ωB97M-V/SMD//B3LYP-D4 predicts that the transition state for anionic OH⁻ cleavage of the Ti-O bond in the TiO2 model cluster Ti(OH)3-OTi(OH)3, in aqueous solution (2 further explicit waters, etchant at 1 mol/L, hydrolysis; at this point: Ti-O breaks) has a Ti–O(leaving group) Wiberg bond index of 0.06, a partial charge on the central Ti from IAO population analysis of 1.50 e and a q_IAO(leaving O) of -0.85 e.

ωB97M-V/SMD//B3LYP-D4 gives the third transition state in the aqueous cleavage of the Ti-O bond of Ti(OH)3-OTi(OH)3 (a cluster model of TiO2) by HF2⁻ (3 further explicit waters, etchant at 1 mol/L, a path on which the metal first binds the new group; at this point: Ti-O breaks) a Ti–O(leaving group) Wiberg bond index of 0.04, a partial charge on the central Ti from IAO population analysis of 1.44 e and a q_IAO(leaving O) of -0.73 e.